DFT results

Compound, Space group, Case, Method, Result
rhombohedral AlInO3, "R3m, #160", (01-15) surface plane, r²SCAN, surface energy 1.11 J/m^2
LiAgCdSnSe2S2, C2, -, r²SCAN, shear modulus 14 GPa; Young's modulus 39 GPa